CaBr4 (P-1); r2SCAN; modulus of rigidity (G): 8 GPa; elastic modulus (E): 21 GPa
Ag2Ga2TeS3 (C2); AMSET without the carriers' screening of phonons (r2SCAN's bands fitted to HSE06's, with spin-orbit coupling); relative contribution of polar optical phonons to hole scattering in the pure crystal at 600 K: 90 %; best-to-worst-axis S²σ ratio at 600 K from AMSET, at the hole concentration that maximises the best-axis S²σ: 1.3; doping-optimised p-type AMSET power factor along the most favourable axis at 600 K: 5.7 μW/(cm K²); electrical conductivity σ computed with AMSET for 10¹⁹ cm⁻³ hole doping at 600 K: 6 S/cm; hole mobility at p = 10¹⁹ cm⁻³ and 600 K (AMSET): 4 cm²/(V s)
MgMo2O4 (Fd-3m); HSE06, on the structure from r2SCAN+U, of the electrons alone, at long wavelengths; birefringence: 0.000; refr. index: 2.217
TiV2O4 (Fd-3m); r2SCAN+U; V/N: 11.1 Å3/atom
CsTlMnCl4 (P4/nmm); r2SCAN+U+rVV10; bulk modulus B0: 27 GPa
CaMg2F6 (C2/m); Boltzmann equation in r2SCAN; off-diagonal fraction κOD/κL at 300 K (BTE, r2SCAN): 11.00 %; lattice thermal conductivity anisotropy ratio κ_max/κ_min at 300 K (BTE, r2SCAN): 1.59; worst-direction phonon thermal conductivity kph at 300 K (Boltzmann transport, r2SCAN): 4.12 W/m-K; mean relative spectral width of the phonon modes at 300 K from Boltzmann transport theory at the r²SCAN level: 3.59 %; r2SCAN direction-averaged lattice thermal conductivity κL at 300 K: 5.2 W/m-K
Te2SeO7 (Pmn21); r2SCAN+rVV10; κph,a (300 K, r2SCAN BTE): 1.32 W/m-K; c-axis lattice thermal conductivity at 300 K from the Boltzmann transport equation with r2SCAN: 2.25 W/m-K; MFP below which phonons contribute 50% of κ_lat at 300 K (r²SCAN, BTE): 15.8 nm; isotope-pure κph at T = 300 K, averaged over directions (BTE, r2SCAN): 1.64 W/m-K; 4-phonon to total scattering rate ratio for heat-carrying modes (phonon BTE, r2SCAN, 300 K): 15.1 %; κL along the highest-κ direction at 300 K (r2SCAN, BTE): 2.25 W/m-K
ZnIn2SnP4 (I-4); r2SCAN; formation energy per atom: -0.32 eV atom⁻¹
HfNiAu (Pnma); r2SCAN; theoretical electronic band gap: 0.00 eV
Cu3SbTe4 (I-42m); Boltzmann equation in r2SCAN (remark: without scattering by electrons; metallic, and in good metals electrons carry most of the heat; the lattice part leaves out scattering by electrons, so may be too high); lattice thermal conductivity anisotropy ratio κ_max/κ_min at 300 K (BTE, r2SCAN): 1.24; worst-direction phonon thermal conductivity kph at 300 K (Boltzmann transport, r2SCAN): 5.13 W/m-K; r2SCAN direction-averaged lattice thermal conductivity κL at 300 K: 5.93 W/m-K [experiment: Cu3SbTe4 (phase not stated): thermal conductivity = 5 W/(m K) (300 K)]
BaIn2Sb4 (Pnma), temperature: 600, bands: hse06, carriers: holes, doping: 19; phonons at Γ and the response to a field (r2SCAN); static permittivity entered in the AMSET transport calculation: 34.3; effective energy of the polar optical phonons: 14 meV
Tc3Ru (Pm-3m); r2SCAN; V/N: 14.1 Å3/atom
SnH6S2Cl6 (P213); HSE06 with spin-orbit coupling; HSE06+SOC band gap: 3.85 eV; valence-band-edge spin splitting calculated with HSE06: 0.000 meV; HSE06 spin splitting at the conduction band minimum: 0.000 meV; CBM k-linear spin-splitting strength (HSE06+SOC): 0.00 eV Å; Rashba-like share of the spin pattern at the bottom of the conduction band (HSE06 hybrid functional): 0.00 %; valence-band-edge valley splitting calculated with HSE06: 0.000 meV
Cu2ZnSiSe3S (P1), temperature: 300; Boltzmann equation in r2SCAN; orientation-averaged phonon thermal conductivity at 300 K from r²SCAN Boltzmann transport calculations: 4.58 W/m-K; worst-direction phonon thermal conductivity kph at 300 K (Boltzmann transport, r2SCAN): 4.32 W/m-K; lattice thermal conductivity anisotropy ratio κ_max/κ_min at 300 K (BTE, r2SCAN): 1.10; mean relative spectral width of the phonon modes at 300 K from Boltzmann transport theory at the r²SCAN level: 2.46 %; off-diagonal fraction κOD/κL at 300 K (BTE, r2SCAN): 2.18 %
Rb2VF5 (P4/mmm); HSE06 with independent particles, at long wavelengths; long-wavelength birefringence in the independent-particle approximation with HSE06 bands: 0.027; long-wavelength refractive index (HSE06-IPA): 1.42
Ti4Co25 (I-43m); r2SCAN; formation energy per atom: -0.10 eV atom⁻¹
BaMg5Au3 (Cmcm), (010) surface; r2SCAN; specific surface energy: 0.74 J m⁻²
AcAsO (Cmcm); r2SCAN; theoretical density: 7.93 g/cc; decomposition energy (negative if stable): -115 meV/atom; atomization energy per atom: 5.60 eV atom⁻¹; total density of states (TDOS) at EF: 0.18 per eV per atom
Fe3Rh5 (Cmmm); r2SCAN (remark: the magnetic order is undecided); highest magnetic moment on any atom: 3.41 μ_B; spontaneous magnetization: 1.43 T; absolute value of the spin polarization at EF: 21 %; energy advantage of parallel spin alignment over the best alternative arrangement: 2 meV per magnetic atom
Ca3ZnAl (Cmcm), (010) surface; r2SCAN+rVV10; workfunction: 2.94 eV
SmBi2TiNbO9 (P21); HSEsol (remark: without LO-TO splitting); highest-frequency Γ mode without LO–TO splitting: 865 cm^-1
ZrNi4In (F-43m); r2SCAN (remark: the magnetic order is undecided); net magnetic moment μ: 0.04 Bohr magnetons per atom
MnCo2Al4 (R-3m), u: 0.1, j: 0.0, double counting: fixed, kelvin: 600, wavelength: 365; r2SCAN+DMFT at 600 K with U = 0.1 eV, J = 0 eV and a fixed double counting, paramagnetic, from the conductivity under 0.5 eV; plasma energy from the DMFT conductivity integrated up to 0.5 eV: 4.43 eV
Mg2Al2Po5 (P-3m1); r2SCAN+rVV10; formation energy per atom: -0.45 eV atom⁻¹
Sr6MgSn(BO3)6 (R-3); r2SCAN; bulk modulus B0: 88 GPa
LaCu2Sb2 (P4/nmm); Meep, on r2SCAN; dense L/S contrast of the mask: 92.7 %; two-pitch best-focus delta of the mask: 9.9 nm
ordered CuAlTe0.5Se1.5 (C2); r2SCAN+rVV10; κph,a (300 K, r2SCAN BTE): 6.58 W/m-K; r2SCAN lattice thermal conductivity κL in the b direction at 300 K from the phonon Boltzmann equation: 6.01 W/m-K; c-axis lattice thermal conductivity at 300 K from the Boltzmann transport equation with r2SCAN: 6.39 W/m-K; MFP below which phonons contribute 50% of κ_lat at 300 K (r²SCAN, BTE): 175.1 nm; isotope-pure κph at T = 300 K, averaged over directions (BTE, r2SCAN): 6.35 W/m-K; four-phonon contribution to the total scattering rate of heat-carrying phonons at 300 K (dispersion-corrected r2SCAN): 15.3 %
SrWN3 (P21/c); r2SCAN; ε_elec from r2SCAN: 7.50
Cd3BeS4 (I-42m); r2SCAN+rVV10; κph,a (300 K, r2SCAN BTE): 6.33 W/m-K; r2SCAN lattice thermal conductivity κL in the b direction at 300 K from the phonon Boltzmann equation: 6.33 W/m-K; c-axis lattice thermal conductivity at 300 K from the Boltzmann transport equation with r2SCAN: 5.60 W/m-K; MFP below which phonons contribute 50% of κ_lat at 300 K (r²SCAN, BTE): 140.3 nm; isotope-pure κph at T = 300 K, averaged over directions (BTE, r2SCAN): 6.26 W/m-K; 4-phonon to total scattering rate ratio for heat-carrying modes (phonon BTE, r2SCAN, 300 K): 15.9 %
Sr7In3N2 (Cmmm); r2SCAN, with independent particles; imaginary refractive index k of the film at 193 nm: 1.12; n (film, λ = 193 nm): 0.81
Y2Zr3Si4 (P41212), (211) surface; r2SCAN; specific surface energy: 1.79 J m⁻²
Mg2Pd3In3 (P63/mcm); r2SCAN; color coordinate difference a* − b*: -2.4